First-principles data

TiNb3Fe4Al16 in P4/mmm, double counting: fixed, bands: pbesol, kelvin: 600 / PBEsol+DMFT at 600 K with a fixed double counting / relative DMFT spectral weight of the magnetic ions at the poorer gap edge (taken as 0 for no gap or a gap set by a wide band) 0.00 %
Pt$_{3}$P$_{4}$ (platinum phosphide) in P$\bar{1}$, #2 / r²SCAN+rVV10 / density 10.70 g/cm^3 / energy relative to the most stable decomposition products 69 meV atom⁻¹ / cohesive energy 5.29 eV/atom / density of states at the Fermi level 0.17 per eV per atom
SnReCl6 in P-31c, (11-26) surface / r²SCAN+rVV10 / surface energy σ 0.14 J/m²
RhTiS3 in P1 / r²SCAN+rVV10 (remark: the magnetic order is undecided) / largest local moment 0.19 μ_B / spontaneous magnetization 0.01 T / magnitude of the spin polarization at the Fermi level 2 % / energy advantage of parallel spin alignment over the best alternative arrangement 0.0 meV per magnetic atom
VPd$_{5}$ intermetallic in I4$_{1}$/amd, #141 / r²SCAN / mean atomic volume 14.7 Å³/atom
CuIrO$_{2}$ (copper iridium oxide) in P$\bar{1}$, #2 / r²SCAN / mean atomic volume 11.0 Å³/atom
ZnSn$_{2}$Sb$_{2}$ (zinc tin antimonide) in C2, #5 / r²SCAN+rVV10 / computed bandgap 0.00 eV
RbZnAlF$_{6}$ (rubidium zinc aluminum fluoride) in Imma, #74 / r²SCAN / density 3.85 g/cm^3 / energy relative to the most stable decomposition products 9 meV atom⁻¹ / cohesive energy 4.53 eV/atom
PNSe in R3m, no spin / r²SCAN+rVV10 / density 3.45 g/cm^3 / cohesive energy 3.84 eV/atom
TaWNi6 in Pmm2, (001) surface, no spin / r²SCAN / surface energy σ 2.50 J/m²
Ag$_{3}$B$_{7}$O$_{13}$Br in F$\bar{4}$3c, #219 / HSE06 / computed smallest valence-to-conduction band separation at the same k-point 1.47 eV
KScO$_{2}$ (potassium scandium oxide) in R$\bar{3}$m, #166 / r²SCAN / density 3.53 g/cm^3 / cohesive energy 5.66 eV/atom; vs experiment: density 3.46 g/cm³ (α-NaFeO2 type, powder)